DFT results

Within rVV10, CdSn2I6 in C2/m, no. 12 is found to have a minimum optical phonon frequency ω_min at the Γ point (imaginary modes negative) of 18.82 cm^-1.

Within hybrid DFT (HSE06), rock-salt strontium sulfide is found to have a bulk modulus B_0 of 52 GPa. In experiments on it, the bulk modulus is 58 GPa.

Within hybrid DFT (HSE06), a strontium atom occupying a bismuth lattice site (site 2 of 2) in rhombohedral barium bismuthate (sublattice concentration 1/8) is found to have a calculated largest gap near E_F of 0.561 eV and a calculated HOMO-LUMO energy gap ΔE_HL of 0.000 eV.

Within DFT (PBEsol), Fr2PdH6 in Fm-3m, no. 225 is found to have a minimum optical phonon frequency ω_min at the Γ point (imaginary modes negative) of 43.62 cm^-1.

the (110) Mg4La5Al surface in P4/mmm, no. 123 (thickness t = 10.9 Å) was studied in BLYP (remark: doubtful: it includes the strain energy of another functional's geometry), where its γ_surf equals 0.66 J/m².

A silver atom occupying a magnesium lattice site in chalcopyrite magnesium germanium phosphide (dopant: Ag, 10%) was studied in DFT (PBEsol) (remark: doubtful), where its net spin magnetization integrated over the cell equals 0.295 μ_B and its max. atomic spin moment m_s equals 0.036 μ_B.

The (010) surface of TaNbP2 in Pc (9.4 Å film) was studied in DFT (PBEsol), where its γ_surf equals 2.62 J/m².

A neutral missing chlorine atom in CsRbHOCl in Cm, no. 8 (simulation box of 30 atoms) was studied in DFT (r2SCAN), where its net spin magnetization integrated over the cell equals 1 μ_B and its max. atomic spin moment m_s equals 0.015 μ_B.

A zirconium atom occupying a tantalum lattice site in Ta2Co in I4/mcm, no. 140 (sublattice concentration 1/16) was studied in r2SCAN+SOC, where its ΔE_sub equals 0.37 eV.

Within DFT (r2SCAN), an oxygen atom occupying a carbon lattice site (site 2 of 2) in Y2C2Se in P-1, no. 2 (sublattice concentration 1/12) is found to have a ΔE_sub of -2.90 eV.

Within DFT (r2SCAN), Mo3B4 in Immm is found to have a density of states N(E) averaged over approximately E_F ± 0.4 eV of 0.397 states/eV per atom.

A rhodium atom occupying a copper lattice site in SrCu2O2 in I41/amd, no. 141 (sublattice concentration 1/12) was studied in r2SCAN+D3(BJ) (remark: doubtful), where its ΔE_sub equals 1.51 eV.

Within BEEF-vdW, the (100) surface of Zr2TiGa2 in P4/mbm (7.0 Å film) is found to have a density of states N(E) averaged over approximately E_F ± 0.2 eV of 0.880 states/eV per atom, a spin polarisation in the vicinity of the Fermi level of 5.76 % and a max. atomic spin moment m_s of 0.968 μ_B.

the (001) In2BiTe surface in Cmcm, no. 63 (thickness t = 15.3 Å) was studied in DFT (r2SCAN), where its vacuum work function equals 4.38 eV.

Within MACE-MPA-0 (machine-learned potential), the (110) VRuIrGa surface in F-43m, no. 216 (thickness t = 4.2 Å) is found to have a γ_surf of 1.90 J/m².

Within hybrid DFT (HSE06), the (100) RbCuO2 surface in Cmcm, no. 63 (thickness t = 12.1 Å) is found to have a mean nearest-neighbour distance of 2.045 Å, a slab thickness between the outermost nuclei of 9.739 Å and a shortest nearest-neighbor distance of 1.809 Å.